DFT results

HSE06 run on magnesium cyanamide, thin film exposing the (11-20) face, about 8 Å thick, with Zn for the outermost Mg finished: electron affinity χ = 2.00 eV
LDA run on LaSO in Cmce, (110) surface, 10.7 Å film finished: electron affinity χ = 2.03 eV